Simulation summary

Formula  Symmetry  Case  measured  Theory  Remark  Result
HgMoO4  P2/c  -  -  r2SCAN  -  ΔEf -1.57 eV per atom
orthorhombic Ga5InSb3As3  Pmm2  -  -  PBEsol  -  cell volume per atom 26.4 A^3/atom
SnBr2O3S2  P3121  -  -  rev-vdW-DF2  -  computed band gap Eg 0.49 eV
1T-hafnium disulphide  -  uniaxially strained by +2% along [0001]  -  TASK  -  reciprocal of the direction-averaged inverse hole effective mass 0.418 m₀
tetragonal NbZr2Sb  P4/mmm  -  -  LDA  -  computed band gap Eg 0.00 eV
trigonal TaHf3Se7Te  P3m1  -  -  rev-vdW-DF2  -  theoretical density 7.841 g cm⁻³; avg. NN distance rNN 2.673 Å; lattice parameter along the a axis 3.694 Å; unit-cell parameter c 25.03 Å; average of the 6 shortest interatomic distances from the Ta site 2.726 Å
tetragonal PdIr  I4_1/amd  -  -  HISS  -  cell volume per atom 14.1 A^3/atom
Ga4Al2N3AsP2  R3  +2.4% biaxial strain in the (0001) plane  -  r2SCAN  -  average DOS within approximately ±0.4 eV of the Fermi level 0.064 states/eV per atom; strain energy per atom 13.01 meV atom⁻¹; mean in-plane normal stress in the tension-positive convention 5.420 GPa
monoclinic B6P5Sb  Cm  -  -  PBEsol  doubtful  average electron effective mass 0.31 m₀
tetragonal Lu5Se4S  I4/mmm  biaxially strained by -2% in the (001) plane  -  r2SCAN  -  cell volume per atom 21.1 A^3/atom
Pb2HfTiO6  P4/mmm  -  -  GW (G0W0@HSE06)  -  computed band gap Eg 3.47 eV
CsRbPb2Br6  P4/mmm  +1.2% shear strain between [110] and [001]  -  LDA  -  computed min. direct gap 1.488 eV
orthorhombic Sn4AgCuZrHf  Pmm2  -  -  LDA  doubtful: it includes the strain energy of another functional's geometry  ΔEf -0.27 eV per atom
fluorite-type americium(IV) oxide  -  -  a = 5.38 Å (fluorite, 298 K), density = 11.68 g/cm³  PBEsol  -  lattice parameter along the a axis 5.319 Å; theoretical density 12.14 g cm⁻³; avg. NN distance rNN 2.303 Å; minimum distance from Am to any other atom 2.303 Å
cubic CoMn  Pm-3m  -  -  r2SCAN  -  magnetic moment per atom 2.03 μB per atom
tetragonal Pt5Ni3Si4  I-42m  I-42m-ordered, unlike-pair fraction 58%  -  PBEsol  -  ΔEf -0.63 eV per atom